DFT results

| compound | space group | system | measured | functional | result |
|---|---|---|---|---|---|
| V2CGe | C2/m | - | - | GGA-PBEsol | lowest optical-branch frequency at the BZ center (negative for an imaginary mode) 89.47 cm⁻¹ |
| HgCd2S2Te | Imm2 | - | - | r²SCAN | lowest optical-branch frequency at the BZ center (negative for an imaginary mode) 27.49 cm⁻¹ |
| SrAg3Ga2 | P6/mmm | - | - | GGA-PBEsol | lowest optical-branch frequency at the BZ center (negative for an imaginary mode) 60.15 cm⁻¹; basal-plane ρe-ph at 300 K 31.16 micro-ohm cm; phonon resistivity ρph parallel to c at T = 300 K 17.86 micro-ohm cm; λep 0.539; electron mean free path λ (300 K) 5.777 nm |
| In2GaAlP3Sb | Cm | -2% biaxial strain in the (001) plane | - | HSE | lowest optical-branch frequency at the BZ center (negative for an imaginary mode) 60.47 cm⁻¹ |
| Sn2PtS3Se3 | P3m1 | - | - | rVV10 | lowest optical-branch frequency at the BZ center (negative for an imaginary mode) 22.64 cm⁻¹ |
| NbAl3 (niobium trialuminide) | Pm-3m | - | - | vdW-DF3-opt2 | lowest optical-branch frequency at the BZ center (negative for an imaginary mode) 206.7 cm⁻¹ |
| Al2Ir5La | I4/mmm | cell parameters taken from LaPt5Al2 | - | PET-OMat-S (machine-learned potential) | lowest optical-branch frequency at the BZ center (negative for an imaginary mode) 28.72 cm⁻¹ |
| ordered Sn0.25Si0.75 | Pmmn | - | - | PET-OMAD-S (machine-learned potential) | lowest optical-branch frequency at the BZ center (negative for an imaginary mode) 64.62 cm⁻¹ |
| Au2TiAl | Fm-3m | on the lattice of Zr2TiAl | - | GGA-PBEsol | lowest optical-branch frequency at the BZ center (negative for an imaginary mode) 42.58 cm⁻¹ |
| W3VC2Si2 | P3m1 | - | - | PET-OMat-S (machine-learned potential) | lowest optical-branch frequency at the BZ center (negative for an imaginary mode) 70.72 cm⁻¹ |
| In2GeBr2I2 | C2/m | cell parameters taken from In2SnBr2I2 | - | GGA-PBEsol | lowest optical-branch frequency at the BZ center (negative for an imaginary mode) -78.39 cm⁻¹; average high-frequency dielectric constant 7.904; orientationally averaged refractive index in the long-wavelength limit 2.812 |
| Ir3Mn | Pm-3m | - | - | GGA-PBEsol | lowest optical-branch frequency at the BZ center (negative for an imaginary mode) 120.7 cm⁻¹ |
| GeSbTe3 | R3m | -1.6% axial strain in the [1-100] direction | - | rVV10 | lowest optical-branch frequency at the BZ center (negative for an imaginary mode) 36.37 cm⁻¹ |
| ferroelectric LiNbO3 | R3c | - | electronic permittivity 4.5 (single crystal, at 1060 nm, square of refractive index at 1.06 um), refractive index 2.21 (at 1550 nm), size of the birefringence 0.086 (single crystal, at 633 nm) | GGA-PBEsol | lowest optical-branch frequency at the BZ center (negative for an imaginary mode) 147.9 cm⁻¹; average high-frequency dielectric constant 5.446; orientationally averaged refractive index in the long-wavelength limit 2.334; birefringence (ne − no) -0.040 |
| ordered PtSe0.5S0.5 | Fmmm | -0.75% axial strain in the [100] direction | - | r²SCAN | lowest optical-branch frequency at the BZ center (negative for an imaginary mode) 76.39 cm⁻¹ |
| PbIn2Cl2Br2 | C2/m | - | - | r2SCAN+rVV10 | lowest optical-branch frequency at the BZ center (negative for an imaginary mode) 26.26 cm⁻¹ |